Simulation summary

formula; case; theory; remark; core-level O 1s binding energy (from the vacuum level of the adsorbate-free surface, calibrated to one measured line) [eV]; core-level O 1s binding-energy shift (relative to the substrate's own line) [eV]; initial-state part of the O 1s shift (relative to the substrate's own line) [eV]; final-state (screening) part of the O 1s shift (relative to the substrate's own line) [eV]
(101)-oriented α-cristobalite SiO2 with a single-silanol surface concentration of 4.9 × 10¹⁴ cm⁻²; "surface O atom (bonded to H, and to Xe of the adsorbate; accepting an H bond from O, donating an H bond to O; 1.4 Å above the adsorbate-free surface's top heavy atom) beside reacted XeF2 (split into FHOXe (with OH from the slab, with no bond to the surface) and F (on Si)), coverage 0.61 per nm²"; r2SCAN ΔSCF on r2SCAN+rVV10 geometries; "its lab check passed, but had no case like this; other products may be lower"; 537.54; -0.43; 0.13; -0.56